1. diamond cubic Si (Fd-3m), B on Si's site next to a vacancy of Si, net spin 1 μB at charge 0 and 2 μB at charge -1: DD-r²SCAN (remark: the spin is unsure; such values missed their lab check) relaxation energy in charge state 0, from the equilibrium geometry of charge state -1 0.17 eV, Huang-Rhys parameter for charge state 0, from the relaxed geometry of charge state -1 13, energy of the effective phonon mode at charge 0, 1D configuration coordinate for the 0/-1 transition 13 meV, relaxation energy in charge state -1, from the equilibrium geometry of charge state 0 0.22 eV, Huang-Rhys parameter for charge state -1, from the relaxed geometry of charge state 0 15, energy of the effective phonon mode at charge -1, 1D configuration coordinate for the 0/-1 transition 15 meV
2. dissociation of adsorbed SiC(CH3)(NCH3)2 into adsorbed N,N'-dimethylacetamidinate and Si on Ru(10-11), Me-amd: N,N'-dimethylacetamidinate: r²SCAN+rVV10//rev-vdW-DF2 (remark: the same calculation in rev-vdW-DF2 missed its lab check) activation barrier relative to the adsorbed reactant 0.15 eV
3. a-Al2O3 with a surface OH coverage of 7.2 per nm², reaction O-H* + CoCp2 → O-Co(C5H5)* + CpH (CoCp2 = bis(cyclopentadienyl)cobalt), at a gas pressure of 10 Pa, in a 1.11 nm² simulation cell: transition-state theory on optB88-vdW//r²SCAN+rVV10 (remark: not checked against measurements; its electronic state is in doubt; one patch of a glass that a learned potential made; the slab has a lower form) Arrhenius activation energy for product desorption into the gas phase at 250 °C 1.19 eV, decadic logarithm of the rate constant for release of the gaseous product from the surface in s⁻¹ at 250 °C 7.5
4. amorphous In-Ga-Zn-O (In:Ga:Zn = 2:1:1), Ga atom (bonded to 4 O; 3.65 Å from the defect) at an O vacancy (charge 0; the missing O was bonded to 1 In, 1 Ga and 2 Zn; nearest metals In at 1.5 Å, Ga at 1.8 Å, Zn at 1.8 Å, Zn at 2.8 Å and Ga at 3.7 Å): LAK on r²SCAN geometries (remark: such values missed their lab check; a learned potential made the glass) ⁷¹Ga quadrupolar coupling constant C_Q 14.3 MHz